First-principles data

[r²SCAN] MgTi2Ta2N5 [R-3m, no. 166]: V/N = 10.0 A^3/atom
[r²SCAN] Sr2CaNb4O8Te [P21/m]: shear elastic modulus = 59 GPa, Young's modulus (Y) = 152 GPa